DFT results

Compound; Symmetry; System; Theory; Calculated max. energy gap near E_F [eV]; Calculated highest occupied to lowest unoccupied eigenvalue gap [eV]
La5AgTe8; I-4; neutral tellurium-site vacancy (V_Te) (site 1 of 2), cell size N_atoms = 28; DFT-PBEsol; 0.735; 0.000